DFT results

With WC, we obtain for a sheet of CrIBr2 (remark: doubtful: it includes the strain energy of another functional's geometry) an energy of mixing from CrI3 and CrBr3 as such sheets of 6.286 meV/atom.